Calculated properties

[G₀W₀@r2SCAN] (NH4)2S4 (space group C2): calculated direct–fundamental quasiparticle gap difference (G₀W₀, electron–hole interaction neglected) = 0.01 eV
[G₀W₀@r2SCAN] orthorhombic Li5TiP3 (space group Imm2): calculated direct–fundamental quasiparticle gap difference (G₀W₀, electron–hole interaction neglected) = 0.40 eV